DFT results

Within DD-RSH-CAM, Sr on Mo's site in 2H-MoSe2 (space group P63/mmc) (remark: this charge state isn't settled) is found to have a nearest-neighbor Sr-Se distance (charge state -3) of 2.78 Å and a Sr off-site displacement, q = -3 of 0.01 Å.